DFT results

HSE06 gives MgBeSi2As4 (I-4) a formation energy per atom of -0.32 eV atom⁻¹.
N12 predicts that AuBO2 (C2/c) has a direction-averaged hole mass mh (harmonic mean) of 1.971 m_0.
GAM gives the Ti6PtGe2(10-10) surface (P-62m) (film thickness 18.6 Å) a density of states within about 0.2 eV of the Fermi energy of 1.156 states/eV per atom.
PET-OMAD-S (machine-learned potential) predicts that Ag3GeTe4 (Pmn21) has an arithmetic mean of the Voigt and Reuss shear moduli of 9.51 GPa, a modulus of elasticity (Hill average) of 26.65 GPa, a frequency of the highest optical mode at Γ in the computed cell of 211.1 1/cm, a Poisson's ratio (Voigt–Reuss–Hill average) of 0.402, a longitudinal sound velocity vl (polycrystalline) of 3.048 km s⁻¹ and a transverse wave speed cT in a polycrystalline solid of 1.235 km s⁻¹.
r2SCAN+SOC gives a neutral Al_Nb center in Ti2NbAl9 (I4/mmm) (supercell size: 48 atoms, reference: pure elements) (remark: doubtful: it includes the strain energy of another functional's geometry) a ΔEf of 2.57 eV.
PET-OMat-S (machine-learned potential) predicts that La2Pd4InAl (P-3m1) has a lowest zone-center optical phonon frequency (negative if imaginary) of 52.34 1/cm.
HSE06 gives a neutral O_i center in Nb4NiInC2 (P-6m2) (32-atom simulation cell) a density of states within about 0.4 eV of the Fermi energy of 0.379 states/eV per atom.
r2SCAN gives BaCo2O3 (P2/m) a density of states within about 0.4 eV of the Fermi energy of 0.397 states/eV per atom, a spin polarization around the Fermi energy of -52.86 % and a largest single-site spin moment (m_max) of 0.965 Bohr magnetons.